fluorite-type CoSi2 in Fm-3m, +0.5% uniaxial strain along [111] by PBE (remark: without LO-TO splitting) => top zone-centre optical mode 330 cm⁻¹
ZrCo6SiGe5 in P6mm, +3% biaxial strain in the (0001) plane, other dimensions held by LDA (remark: doubtful: the average over energy may be far from the value at the Fermi level itself, and can even change the other way) => density of states within about 0.4 eV of the Fermi energy 0.778 states/eV per atom
Sn5SbAs6 in Cm by PBE => V/N 26 A^3/atom
Ru3LuB2 in P6/mmm, -3% biaxial strain in the (0001) plane by rSCAN => density of states within about 0.2 eV of the Fermi energy 0.578 states/eV per atom